Calculated properties

Q: What does PBEsol give for Va_Cu^{0} in tetragonal CuO [No. 131] (32-atom host supercell)?
A: The DOS near EF (about ±0.4 eV) is 0.534 states/eV per atom.

Q: What does PBE give for orthorhombic ZrPtNiSi2 [No. 22]?
A: The DOS near EF (about ±0.4 eV) is 0.601 states/eV per atom.

Q: What does rigid-ion Morse (force field) give for the (110) surface of TiSiO4 [Imm2] (14.6 Å film)?
A: The γ_surf is 1.32 J/m2.

Task: estimate the r2SCAN result for a (010) slab of orthorhombic CrNb2CN2 [No. 44] (6.5 Å thin film).
Answer: average nearest-neighbor distance 2.095 Å, film thickness t from the outermost nuclear positions 4.634 Å and closest atom–atom distance 2.026 Å

Q: What does PBE give for rhombohedral ordered AlP0.5As0.5 [No. 166]?
A: The lattice parameter a is 3.637 Å, the c lattice constant is 18.27 Å, the D_calc is 3.806 g/cc, the average nearest-neighbor distance is 2.568 Å and the closest atom–atom distance is 2.542 Å.

Task: estimate the revPBE result for a (11-20) slab of NiAs-type PtSn (6.2 Å thin film).
Answer: vacuum work function 4.44 eV

Task: estimate the r2SCAN result for Va_Sn^{0} in cubic BaSnO3 (35-atom supercell, referenced to the pure elements) (remark: doubtful: it includes the strain energy of another functional's geometry).
Answer: E_f 11.68 eV

Q: What does LDA give for a (010) slab of monoclinic Zn3S2Se [No. 9] (5.7 Å thin film)?
A: The theoretical bandgap is 2.10 eV.

Task: estimate the PW91 result for a (110) slab of tetragonal ordered Hf0.5Ti0.5O2 [No. 109] (9.4 Å thin film).
Answer: valence band maximum below the vacuum level 7.67 eV

Task: estimate the PBEsol result for a (100) slab of orthorhombic ordered Si1.5Ge0.5C [No. 44] (4.8 Å thin film).
Answer: vacuum work function 5.20 eV

Task: estimate the PBE result for the (11-20) surface of LiBiO3 [R-3c] (10.9 Å film).
Answer: conduction band minimum below the vacuum level 7.23 eV

Task: estimate the PBEsol result for Al_Cu^{0} in chalcopyrite CuAlS2 (32-atom host supercell).
Answer: average nearest-neighbor outward relaxation at the defect site 0.025 Å and maximum host-atom displacement Δr_max 0.086 Å